Relaxed structures from a DFT study of Ru(tmm)(CO)3 adsorbed on Ru(10-15) precovered with 8.9 O per nm²

They can include metastable forms and reference structures, such as a clean host or a free molecule. Learned potentials proposed many of the starting structures, and made any amorphous part.

A slab (C7H6O18Ru101), relaxed in rev-vdW-DF2 with the first 50 atoms held:
132
Lattice="14.2115 0 0 -6.4626 11.9131 0 0 0 27.5" pbc="T T F"
Ru 7.378 0.919 6
Ru 6.086 3.301 6
Ru 4.793 5.684 6
Ru 3.501 8.067 6
Ru 2.208 10.449 6
Ru 0.273 0.148 6.134
Ru -1.02 2.53 6.134
Ru -2.312 4.913 6.134
Ru -3.605 7.296 6.134
Ru -4.897 9.678 6.134
Ru 4.793 1.058 6.803
Ru 3.501 3.441 6.803
Ru 2.208 5.824 6.803
Ru 0.916 8.206 6.803
Ru -0.377 10.589 6.803
Ru 11.899 0.287 6.937
Ru 10.607 2.67 6.937
Ru 9.314 5.053 6.937
Ru 8.022 7.435 6.937
Ru 6.729 9.818 6.937
Ru 2.208 1.198 7.607
Ru 0.916 3.581 7.607
Ru -0.377 5.963 7.607
Ru -1.669 8.346 7.607
Ru -2.962 10.729 7.607
Ru 9.314 0.427 7.741
Ru 8.022 2.81 7.741
Ru 6.729 5.192 7.741
Ru 5.437 7.575 7.741
Ru 4.144 9.957 7.741
Ru -0.377 1.338 8.41
Ru -1.669 3.72 8.41
Ru -2.962 6.103 8.41
Ru -4.254 8.485 8.41
Ru -5.547 10.868 8.41
Ru 6.729 0.567 8.544
Ru 5.437 2.949 8.544
Ru 4.144 5.332 8.544
Ru 2.852 7.714 8.544
Ru 1.559 10.097 8.544
Ru 11.25 1.477 9.214
Ru 9.957 3.86 9.214
Ru 8.665 6.242 9.214
Ru 7.372 8.625 9.214
Ru 6.08 11.008 9.214
Ru 4.144 0.706 9.348
Ru 2.852 3.089 9.348
Ru 1.559 5.471 9.348
Ru 0.267 7.854 9.348
Ru -1.026 10.237 9.348
Ru 8.681 1.638 10.042
Ru 7.369 4.014 9.99
Ru 6.093 6.383 9.995
Ru 4.817 8.773 9.995
Ru 3.506 11.146 10.012
Ru 1.562 0.849 10.146
Ru 0.248 3.211 10.107
Ru -1.037 5.621 10.119
Ru -2.318 7.973 10.11
Ru -3.631 10.404 10.116
Ru 6.073 1.749 10.806
Ru 4.779 4.123 10.824
Ru 3.473 6.484 10.817
Ru 2.164 8.891 10.816
Ru 10.606 5.761 10.907
Ru 9.327 8.154 10.946
Ru 7.968 10.503 10.906
Ru 0.884 11.285 10.854
Ru 13.164 0.971 10.951
Ru 11.896 3.347 10.964
Ru 3.457 1.856 11.645
Ru 0.938 6.687 11.636
Ru -1.641 11.466 11.644
Ru 10.566 1.137 11.71
Ru 9.37 3.508 11.74
Ru 2.219 4.268 11.655
Ru 6.754 8.314 11.726
Ru -0.34 9.071 11.663
Ru 8.055 5.933 11.781
Ru 5.424 10.642 11.808
Ru 0.835 1.983 12.381
Ru -0.436 4.402 12.383
Ru 4.116 8.395 12.445
Ru -2.977 9.183 12.353
Ru -4.419 11.567 12.44
Ru -1.734 6.796 12.493
Ru 2.815 10.8 12.496
Ru 8.138 1.215 12.559
Ru 6.762 3.644 12.556
Ru 5.35 5.986 12.555
Ru 12.491 2.209 13.195
O 8.42 4.537 13.183
Ru 11.309 4.565 13.177
O 6.952 6.944 13.176
Ru 9.971 7.097 13.217
Ru 8.738 9.283 13.247
O -2.705 10.935 13.246
O 1.204 3.666 13.317
O -0.02 6.119 13.306
O -1.35 8.579 13.322
Ru 7.346 11.739 13.255
Ru 5.502 1.529 13.397
Ru 4.236 3.843 13.382
Ru 3 6.206 13.352
Ru 1.683 8.59 13.37
Ru 0.367 10.976 13.398
O 3.587 1.985 13.684
C 4.943 10.05 13.738
O 7.276 2.271 13.968
Ru 11.087 0.038 14.194
O -2.657 6.261 14.193
O -5.254 11.095 14.197
O 4.604 5.42 14.419
O 4.988 8.981 14.356
O 5.87 0.124 14.644
O 2.331 7.339 14.695
O 9.238 8.109 14.664
O 0.89 9.7 14.709
C 10.814 3.894 15.131
C 6.487 11.562 15.105
H 9.732 3.712 15.159
C 11.632 2.697 15.349
C -1.162 2.767 15.264
H -0.694 3.755 15.254
C 3.453 11.226 15.53
H -0.555 1.986 15.726
C 10.947 1.502 15.847
H 11.104 4.743 15.765
H 9.888 1.694 16.054
O 6.824 11.299 16.197
O 2.857 10.82 16.421
H 11.444 1.046 16.711

A slab (O15Ru100), relaxed in rev-vdW-DF2 with the first 50 atoms held:
115
Lattice="14.2115 0 0 -6.4626 11.9131 0 0 0 27.5" pbc="T T F"
Ru 7.378 0.919 6
Ru 6.086 3.301 6
Ru 4.793 5.684 6
Ru 3.501 8.067 6
Ru 2.208 10.449 6
Ru 0.273 0.148 6.134
Ru -1.02 2.53 6.134
Ru -2.312 4.913 6.134
Ru -3.605 7.296 6.134
Ru -4.897 9.678 6.134
Ru 4.793 1.058 6.803
Ru 3.501 3.441 6.803
Ru 2.208 5.824 6.803
Ru 0.916 8.206 6.803
Ru -0.377 10.589 6.803
Ru 11.899 0.287 6.937
Ru 10.607 2.67 6.937
Ru 9.314 5.053 6.937
Ru 8.022 7.435 6.937
Ru 6.729 9.818 6.937
Ru 2.208 1.198 7.607
Ru 0.916 3.581 7.607
Ru -0.377 5.963 7.607
Ru -1.669 8.346 7.607
Ru -2.962 10.729 7.607
Ru 9.314 0.427 7.741
Ru 8.022 2.81 7.741
Ru 6.729 5.192 7.741
Ru 5.437 7.575 7.741
Ru 4.144 9.957 7.741
Ru -0.377 1.338 8.41
Ru -1.669 3.72 8.41
Ru -2.962 6.103 8.41
Ru -4.254 8.485 8.41
Ru -5.547 10.868 8.41
Ru 6.729 0.567 8.544
Ru 5.437 2.949 8.544
Ru 4.144 5.332 8.544
Ru 2.852 7.714 8.544
Ru 1.559 10.097 8.544
Ru 11.25 1.477 9.214
Ru 9.957 3.86 9.214
Ru 8.665 6.242 9.214
Ru 7.372 8.625 9.214
Ru 6.08 11.008 9.214
Ru 4.144 0.706 9.348
Ru 2.852 3.089 9.348
Ru 1.559 5.471 9.348
Ru 0.267 7.854 9.348
Ru -1.026 10.237 9.348
Ru 8.678 1.63 10.029
Ru 7.365 4.019 9.994
Ru 6.095 6.384 9.992
Ru 4.822 8.767 10.005
Ru 3.503 11.153 10.005
Ru 1.572 0.836 10.144
Ru 0.253 3.217 10.106
Ru -1.04 5.617 10.131
Ru -2.32 7.965 10.118
Ru -3.631 10.395 10.119
Ru 6.067 1.755 10.801
Ru 4.775 4.124 10.826
Ru 3.472 6.508 10.824
Ru 2.173 8.895 10.821
Ru 0.884 11.281 10.843
Ru 13.157 0.982 10.904
Ru 11.874 3.349 10.922
Ru 10.607 5.758 10.912
Ru 9.333 8.152 10.943
Ru 7.976 10.503 10.898
Ru 3.453 1.858 11.648
Ru 0.937 6.681 11.648
Ru -1.649 11.464 11.643
Ru 10.568 1.111 11.729
Ru 9.352 3.503 11.73
Ru 2.222 4.274 11.653
Ru -0.331 9.072 11.669
Ru 5.405 10.644 11.727
Ru 8.054 5.931 11.793
Ru 6.733 8.321 11.76
Ru 0.83 1.952 12.366
Ru -0.46 4.354 12.425
Ru 4.126 8.49 12.442
Ru -2.968 9.169 12.364
Ru 8.127 1.213 12.528
Ru -1.742 6.782 12.544
Ru 2.861 10.81 12.465
Ru -4.433 11.557 12.465
Ru 6.771 3.653 12.557
Ru 5.35 6.005 12.559
Ru 12.49 2.159 13.078
Ru 11.28 4.509 13.142
Ru 7.291 11.722 13.114
O 8.445 4.535 13.202
O 6.952 6.947 13.193
Ru 9.963 7.088 13.223
Ru 8.735 9.264 13.239
O -2.724 10.933 13.245
O 1.198 3.634 13.304
O -0.017 6.083 13.306
O -1.326 8.568 13.333
Ru 5.495 1.533 13.395
Ru 4.23 3.85 13.384
Ru 3.021 6.233 13.356
Ru 1.741 8.629 13.383
Ru 0.395 10.994 13.398
O 3.587 1.988 13.683
O 7.273 2.264 13.946
O -2.722 6.105 14.221
O -5.443 11.107 14.201
O 4.617 5.421 14.416
O 5.859 0.124 14.628
O 2.464 7.417 14.702
O 9.24 8.116 14.668
O 1.074 9.821 14.727
